Simulation summary

We ran B3LYP-D4/C-PCM on the second intermediate in the aqueous cleavage of the Si-As bond of Si(OH)3-AsH2 (a cluster model of arsenic-doped silicon) by HF (3 further explicit waters, etchant at 1 mol/L, associative path; at this point: with the bond broken and a new group on the center) and found that its internuclear distance of the scissile Si–As bond to the leaving group is 3.899 angstrom, its silicon–fluorine distance in the new bond is 1.611 angstrom and its ∠(new ligand–central atom–leaving group) is 159 degrees.
When the second transition state in the aqueous cleavage of the Si-As bond of SiH2(OH)-AsH2 (a cluster model of arsenic-doped silicon) by HF2⁻ (3 further explicit waters, etchant at 1 mol/L, associative path; at this point: Si-As breaks and H transfer) is calculated with B3LYP-D4/C-PCM, the internuclear distance of the scissile Si–As bond to the leaving group is 2.945 angstrom and the imag. freq. (abs. value) is 331 cm-1.
We ran B3LYP-D4/C-PCM on the second intermediate in the aqueous cleavage of the Si-As bond of Si(OH)3-AsH2 (a cluster model of arsenic-doped silicon) by water (3 further explicit waters, in pure water, associative path; at this point: with the bond broken and a new group on the center) and found that its internuclear distance of the scissile Si–As bond to the leaving group is 4.014 angstrom.
When water-solvated SiH2(OH)-AsH2 (before the bond indicated by the dash is attacked) is calculated with B3LYP-D4/C-PCM, the internuclear distance of the scissile Si–As bond to the leaving group is 2.373 angstrom.
We ran B3LYP-D4/C-PCM on the second transition state in the aqueous cleavage of the Si-As bond of Si(OH)3-AsH2 (a cluster model of arsenic-doped silicon) by F⁻ (3 further explicit waters, etchant at 1 mol/L, associative path; at this point: Si-As breaks) and found that its internuclear distance of the scissile Si–As bond to the leaving group is 3.002 angstrom and its imag. freq. (abs. value) is 113 cm-1.
When the first intermediate in the aqueous cleavage of the Si-As bond of Si(OH)3-AsH2 (a cluster model of arsenic-doped silicon) by water (3 further explicit waters, in pure water, associative path; at this point: adduct) is calculated with B3LYP-D4/C-PCM, the internuclear distance of the scissile Si–As bond to the leaving group is 2.384 angstrom.